Calculated properties

| Crystal | Case | Functional | Remark | ΔE_seg(Dy) relative to the middle of the film, < 0 if favorable [eV per Dy] |
|---|---|---|---|---|
| a free-standing (001) film of 6 cation layers cut from polar orthorhombic (Pca21) ZrO2 | polar axis c, 1×2 cell, with 2 × (OH⁻ added on the positive face and H⁺ added on the negative face), doped with 2 Dy for Zr and 1 O vacancy per 53 Å² cell, dopants in the outermost cation layer at the polarization's positive face | r²SCAN+rVV10 | this method missed its lab check; includes a lasting rearrangement of the host; the doped film is only metastable with the dopants in the middle; includes a rearrangement of a face with the dopants in the middle | -0.137 |